DFT results

Calculations on the Zr–Pt pair (neutral atoms, isolated) (lowest electronic state found, relative to the separated-atom limit) with scalar-relativistic CCSD(T) (remark: not checked against measurements; lacks spin-orbit coupling, which matters here) yield an interaction energy (1.8 Å apart) of -0.614 eV and an interaction energy (2 Å apart) of -4.133 eV.